{"formula": "bare (001) surface of monoclinic HfO2", "case": "F atom (in F4Mo; bonded to Mo, and to Hf of the surface) of reacted MoF6 (split into F4Mo (on Hf and O) and 2 × F (on Hf)), coverage 0.95 per nm²", "xc": "PBEsol ΔSCF on r2SCAN+rVV10 geometries", "remark": "not checked against measurements; the surface is metastable, as it has a lower form; other products may be lower", "ΔBE(F 1s) vs. F bonded to Mo in MoF6(g) [eV]": -1.74}